compound; symmetry; system; functional; remark; volume [Å³/atom]
NiPdZn₅; P4/mmm; -; MACE-MPA-0 (machine-learned potential); doubtful: it relaxed to a cell whose proportions differ from the given one's by over 8%; 15
NiCuZnAl; Cmm2; -; hybrid DFT (HSE06); -; 12
SrHOI; P6₃mc; ε_biax = -1% in the (0001) plane; MACE-MPA-0 (machine-learned potential); -; 23
LiCd₂AlSe₄; I4̄; external pressure of 8 GPa; SevenNet-l3i5 (machine-learned potential); -; 23
Ca₆Se₃O₂; C2/m; ε_biax = +1% in the (001) plane; DFT (PBEsol); -; 22
ZrRu₂Si; Fm3̄m; -1% [001] uniaxial strain; DFT (PBEsol); -; 14
HgCd₃S₃Se; R3m; -; PET-OMAD-S (machine-learned potential); -; 26
GaAl₂Sb₃; I4̄m2; external pressure of 1 GPa; MS0; -; 29
V₂Fe; P3̄m1; -; DFT (PBEsol); -; 12
LaP2O4I; P4/mmm; -; hybrid DFT (HSE06); -; 15
CdHg₃Te₄; I4̄2m; external pressure of 2 GPa; hybrid DFT (HSE06); -; 34
Ba₄B₂O₆BrCl; P3m1; -; HISS+SOC; -; 20
TiZrV₂N₄; P3m1; -; hybrid DFT (HSE06); -; 11
Ti2In; Cmcm; -2.25% biaxial strain in the (001) plane; DFT (PBEsol); -; 17
MoW; Amm2; -; DFT (PBEsol); -; 16
Al2PAs; Pmc21; +1.5% uniaxial strain along [100]; PET-OMat-S (machine-learned potential); -; 22